Calculated properties

When MoO2Br2(g) + 3 CH3CH2OH(g) → Mo(s) + 3 CH3CHO(g) + 2 HBr(g) + 2 H2O(g) is calculated with optB88-vdW//rev-vdW-DF2 (remark: this method missed its lab check, putting depositions too far uphill), the reaction energy (electronic) is 3.49 eV, the Gibbs free energy change at 200 °C for gaseous reactants and products each at 1 bar is 0.95 eV, the Gibbs free energy change at 300 °C for gaseous reactants and products each at 1 bar is 0.52 eV and the Gibbs free energy change at 400 °C for gaseous reactants and products each at 1 bar is 0.08 eV. We ran r2SCAN+rVV10//rev-vdW-DF2 on the reaction Ru(CH2CHCH2)2(cod)(g) + 28 O3(g) → Ru(s) + 14 CO2(g) + 11 H2(g) + 28 O2(g) (cod: 1,5-cyclooctadiene) (remark: this method missed its lab check, putting depositions too far uphill) and found that its reaction energy (electronic) is -103.78 eV, its Gibbs free energy change at 200 °C for gaseous reactants and products each at 1 bar is -121.10 eV, its Gibbs free energy change at 300 °C for gaseous reactants and products each at 1 bar is -124.40 eV and its Gibbs free energy change at 400 °C for gaseous reactants and products each at 1 bar is -127.66 eV.